formula, theory, remark, E_c − E_F at the interface [eV], E_F − E_v at the interface [eV]
orthorhombic NiSi(001) on a rhombohedral B(011̄2) substrate, r²SCAN+rVV10 with HSE06 band edges, this method failed a lab check: a barrier's change between two metals on one substrate, 1.38, 0.68
cubic Nb(110) on a cubic RbBr(100) substrate, r²SCAN+rVV10 with HSE06 band edges, this method failed a lab check: a barrier's change between two metals on one substrate, 0.73, 4.63
interface between ScB₁₂ and diamond(100), r²SCAN with HSE06 band edges, this method failed its lab check, 4.66, 0.63
interface between V₂C and β-Ga₂O₃(100), r²SCAN with HSE06 band edges, this method failed its lab check, 0.69, 3.50